DFT results

compound & symmetry & theory & average Rh-site bond length (6 nearest neighbors) [Å] \\
\hline
Ba2LaRhO6 & C2/m & r2SCAN & 1.960 \\
KRbCd2Rh2Cl12 & C2 & r2SCAN & 2.353 \\